B3LYP run on HfZrGeSiO8 in I-4 (remark: doubtful: it includes the strain energy of another functional's geometry) finished: alloy formation enthalpy from the I-4 parent compounds Zr2GeSiO8 and Hf2GeSiO8 = 0.032 meV/atom